1. W-doped Σ3 (112)[11̄0] symmetric tilt grain boundary of fcc Rh, 1.41 at/nm² of solute: PBEsol (remark: the same calculation in r2SCAN missed its lab check; the solute's site lies off the boundary plane) segregation energy from its most stable site in bulk Rh (negative if bound) (most stable site) 0.06 eV